Calculated properties

Crystal & System & Method & χ (semilocal DFT) [eV] & Depth of the valence band maximum below the vacuum level in semilocal DFT [eV] \\
\hline
chalcopyrite lithium aluminum ditelluride & (110) slab & r2SCAN+rVV10 & 3.32 & 5.85 \\
chalcopyrite BeSiAs$_2$ & (110) slab & r2SCAN+rVV10 & 4.09 & 5.37 \\